{"compound": "Cu4Y3Ge4", "space_group": "Immm", "method": "r2SCAN", "average Bader charge of Y [e]": 1.73, "average Bader charge of Cu [e]": -0.42, "average Bader charge of Ge [e]": -0.88}